Simulation summary

crystal	system	method	remark	result
O-precovered Ru(0001) (0.25 ML, hcp sites, 2×2)	I atom (bonded to 3 Ru of the surface) of reacted HI (split into I (on Ru) and H (on Ru)), adsorbate coverage of 0.99 per nm²	r²SCAN ΔSCF on r²SCAN+rVV10 geometries	not checked against measurements; other products may be lower	core-level I 3d5/2 binding-energy shift (relative to I bonded to H in gaseous HI, after adding the adsorbate-free surface's work function) -2.65 eV; initial-state part of the I 3d5/2 shift (relative to I bonded to H in gaseous HI, after adding the adsorbate-free surface's work function) 1.27 eV; final-state (screening) part of the I 3d5/2 shift (relative to I bonded to H in gaseous HI, after adding the adsorbate-free surface's work function) -3.92 eV
NH2/NH-terminated β-Si3N4(0001) with 6.0 NH2 nm⁻² and 6.0 NH nm⁻²	I atom (in HfI3; bonded to Hf; accepting an H bond from N; one of 3 alike) of the adsorbed product of the step N-H* + HfI4 → N-HfI3* + HI, adsorbate coverage of 0.67 per nm²	PBEsol ΔSCF on r²SCAN+rVV10 geometries	not checked against measurements; the product may have lower forms	core-level I 3d5/2 binding-energy shift (relative to I bonded to Hf in gaseous HfI4) -3.82 eV
pristine α-Al2O3(0001)	I atom (bonded to Si, and to Al of the surface) of intact adsorbed SiH2I2, adsorbate coverage of 0.73 per nm²	r²SCAN ΔSCF on r²SCAN+rVV10 geometries	not checked against measurements; at best metastable, as a reacted form is lower	core-level I 3d5/2 binding-energy shift (relative to I bonded to Si in gaseous SiH2I2) -1.05 eV; initial-state part of the I 3d5/2 shift (relative to I bonded to Si in gaseous SiH2I2) 0.18 eV; final-state (screening) part of the I 3d5/2 shift (relative to I bonded to Si in gaseous SiH2I2) -1.23 eV
SiO2 (amorphous, Si-CH3 coverage 4.1 nm⁻²)	I atom (bonded to Si of the surface) of reacted HfI4 (split into HfI3 (on O) and I (on Si)), adsorbate coverage of 0.69 per nm²	r²SCAN ΔSCF on r²SCAN+rVV10 geometries	not checked against measurements; one small patch, and a learned potential made the glass; other products may be lower	core-level I 3d5/2 binding-energy shift (relative to I bonded to Hf in gaseous HfI4) -1.34 eV; initial-state part of the I 3d5/2 shift (relative to I bonded to Hf in gaseous HfI4) -0.92 eV; final-state (screening) part of the I 3d5/2 shift (relative to I bonded to Hf in gaseous HfI4) -0.42 eV